Calculated properties

formula & symmetry & functional & formation energy [eV/atom] \\
\hline
NiZn$_{2}$PoO$_{6}$ & C2/c & r²SCAN+U & -1.23 \\